When the (100) surface plane of tetragonal CoCu2 (space group I4/mmm, #139) (t_film = 6.1 Å) is calculated with GGA-PBE, the density of electronic states g(E) within roughly 0.2 eV on either side of the Fermi level is 0.869 states/eV per atom, the degree of spin polarisation around E_F is -61.53 % and the largest single-site spin moment (m_max) is 1.803 μB.

When orthorhombic Ta2NbC3 (space group Immm, #71) is calculated with r2SCAN meta-GGA, the density of electronic states g(E) within roughly 0.2 eV on either side of the Fermi level is 0.304 states/eV per atom.

When a sheet of In2AsBi (space group P4mm) (2 layers) is calculated with DFT-LDA, the density of electronic states g(E) within roughly 0.2 eV on either side of the Fermi level is 0.209 states/eV per atom.

We ran r2SCAN meta-GGA on the (10-10) surface plane of trigonal W2Ta (space group P-3m1, #164) (t_film = 15.8 Å) and found that its density of electronic states g(E) within roughly 0.2 eV on either side of the Fermi level is 0.669 states/eV per atom.

We ran optB88-vdW on rhombohedral cadmium tin diarsenide (space group R-3m, #166) and found that its density of electronic states g(E) within roughly 0.2 eV on either side of the Fermi level is 0.649 states/eV per atom and its mean Fermi speed is 6.984 10⁵ m/s.

We ran r²SCAN+SOC on a (110)-oriented slab of AgSe (thickness ~10 Å, S replacing the outermost Se atoms) and found that its density of electronic states g(E) within roughly 0.2 eV on either side of the Fermi level is 0.947 states/eV per atom.

We ran GGA-PBEsol on the (10-11) surface of Sn4As3 (space group R-3m) (10.6 Å film) and found that its density of electronic states g(E) within roughly 0.2 eV on either side of the Fermi level is 0.412 states/eV per atom.

We ran r2SCAN meta-GGA on tetragonal Ti2ZrCN2 (space group I4/mmm, #139) and found that its density of electronic states g(E) within roughly 0.2 eV on either side of the Fermi level is 0.379 states/eV per atom.

We ran r²SCAN+rVV10 on the (010) surface plane of orthorhombic titanium monosilicide (space group Cmmm, #65) (t_film = 10.3 Å) and found that its density of electronic states g(E) within roughly 0.2 eV on either side of the Fermi level is 0.629 states/eV per atom.

When the (0001) surface plane of hexagonal Mg3Au (space group P63/mmc, #194) (t_film = 4.2 Å) is calculated with revPBE+D3(BJ), the density of electronic states g(E) within roughly 0.2 eV on either side of the Fermi level is 0.411 states/eV per atom.

We ran LDA (VWN) on a (10-10) film of Ag (about 7 Å thick, with In for the outermost Ag) (remark: doubtful) and found that its density of electronic states g(E) within roughly 0.2 eV on either side of the Fermi level is 0.296 states/eV per atom.

When the (010) surface plane of orthorhombic ordered W0.5Mo0.5GeSi (space group Cmmm, #65) (t_film = 4.0 Å) is calculated with GGA-PBE, the density of electronic states g(E) within roughly 0.2 eV on either side of the Fermi level is 1.133 states/eV per atom.

We ran GGA-PBE on trigonal GeSi3C3Sn (space group P3m1, #156) and found that its density of electronic states g(E) within roughly 0.2 eV on either side of the Fermi level is 0.133 states/eV per atom.

When a (110)-oriented slab of CoAgAl2 (~8 Å thick, indexed on the ordered crystal's axes, outermost Al replaced by Sn) is calculated with GGA-PBE (remark: doubtful), the density of electronic states g(E) within roughly 0.2 eV on either side of the Fermi level is 0.464 states/eV per atom.

We ran DFT-LDA on the (001) surface of NbPS (space group Immm) (6.0 Å film) and found that its density of electronic states g(E) within roughly 0.2 eV on either side of the Fermi level is 0.494 states/eV per atom.

We ran GGA-PBE on rhombohedral InBP2 (space group R3m, #160) and found that its density of electronic states g(E) within roughly 0.2 eV on either side of the Fermi level is 0.055 states/eV per atom.

When the (100) surface plane of orthorhombic tellurium (space group Cmmm, #65) (t_film = 11.3 Å) is calculated with GGA-PBEsol (remark: doubtful), the density of electronic states g(E) within roughly 0.2 eV on either side of the Fermi level is 0.492 states/eV per atom.

We ran r2SCAN meta-GGA on the (11-20) surface plane of hexagonal beryllium (space group P63/mmc, #194) (t_film = 6.8 Å) and found that its density of electronic states g(E) within roughly 0.2 eV on either side of the Fermi level is 0.111 states/eV per atom.

We ran GGA-PBE on IrO2 (space group P42/mnm) and found that its density of electronic states g(E) within roughly 0.2 eV on either side of the Fermi level is 0.480 states/eV per atom.

When a (0001)-oriented slab of Zr3Al (thickness ≈ 10 Å) is calculated with GGA-PBEsol, the density of electronic states g(E) within roughly 0.2 eV on either side of the Fermi level is 1.518 states/eV per atom.

When RhPt (space group P4/mmm) is calculated with GGA-PBEsol, the density of electronic states g(E) within roughly 0.2 eV on either side of the Fermi level is 1.688 states/eV per atom and the mean Fermi speed is 4.332 10⁵ m/s.

We ran GGA-PBE on the (100) surface plane of orthorhombic PtNiSi2 (space group Pmn21, #31) (t_film = 3.5 Å) and found that its density of electronic states g(E) within roughly 0.2 eV on either side of the Fermi level is 0.627 states/eV per atom.

When the (110) surface plane of cubic lanthanum hexaboride (space group Pm-3m, #221) (t_film = 11.7 Å) is calculated with AM05, the density of electronic states g(E) within roughly 0.2 eV on either side of the Fermi level is 0.207 states/eV per atom.

We ran r2SCAN meta-GGA on the (10-10) surface plane of hcp hafnium metal (t_film = 13.9 Å) and found that its density of electronic states g(E) within roughly 0.2 eV on either side of the Fermi level is 1.137 states/eV per atom.